At the MS0 level, LaRuPb in P4/nmm (on the lattice of LaRuGe) shows a density of states within about 0.2 eV of the Fermi level of 0.894 states/eV per atom.
According to GGA-PBEsol, dimanganese boride in I4/mcm (+3% uniaxial deformation along [100]) has a density of states within about 0.2 eV of the Fermi level of 0.776 states/eV per atom, an energy relative to the unstrained cell of 9.041 meV/atom and a uniaxial stress, positive in tension of 11.54 GPa.
According to N12, VRuCoGa in F-43m has a density of states within about 0.2 eV of the Fermi level of 0.894 states/eV per atom, a mean Fermi velocity of 1.764 10⁵ m/s, a spin polarisation near the Fermi level of 84.23 % and a largest spin moment on one atom of 0.673 μB.
According to OFR2, NbPt8 in I4/mmm has a density of states within about 0.2 eV of the Fermi level of 0.872 states/eV per atom.
According to LDA, SrAg2Pd in Cmcm has a density of states within about 0.2 eV of the Fermi level of 0.335 states/eV per atom.
According to GGA-PBEsol, Mg2IrCuO6 in R3 has a density of states within about 0.2 eV of the Fermi level of 0.670 states/eV per atom.
At the LAK level, Ru2BiO6 in P-31m (+1% equibiaxial strain in (0001)) (remark: doubtful: the average over energy may be far from the value at the Fermi level itself, and can even change the other way) shows a density of states within about 0.2 eV of the Fermi level of 0.780 states/eV per atom.
At the r²SCAN level, Ce2IrRh5B2 in I4/mmm shows a density of states within about 0.2 eV of the Fermi level of 2.029 states/eV per atom, a spin polarisation near the Fermi level of 49.35 % and a largest spin moment on one atom of 0.130 μB.
At the r²SCAN level, AgTiPt6 in P4/mmm shows a density of states within about 0.2 eV of the Fermi level of 0.804 states/eV per atom.
At the r²SCAN level, Ti2Ru7 in Fmmm (lattice parameters set to Ti2Co7 values) shows a density of states within about 0.2 eV of the Fermi level of 0.962 states/eV per atom.
At the optB86b-vdW level, RuPd4CoSi3 in Amm2 shows a density of states within about 0.2 eV of the Fermi level of 0.708 states/eV per atom.
At the LDA level, Ru4Cu3Ag2 in Imm2 shows a density of states within about 0.2 eV of the Fermi level of 0.969 states/eV per atom.
According to GGA-PBEsol, CoWP2 in P63/mmc has a density of states within about 0.2 eV of the Fermi level of 0.471 states/eV per atom.
According to AM05, Ag3Zn in Fm-3m has a density of states within about 0.2 eV of the Fermi level of 0.276 states/eV per atom and a mean Fermi velocity of 13.55 10⁵ m/s.
According to LDA, Sc2NbSb in Ama2 has a density of states within about 0.2 eV of the Fermi level of 1.107 states/eV per atom.
According to GGA-PBEsol, Lu2FeIn in P4/mmm (on the lattice of Sc2FeIn) has a density of states within about 0.2 eV of the Fermi level of 0.481 states/eV per atom and a mean Fermi velocity of 4.255 10⁵ m/s.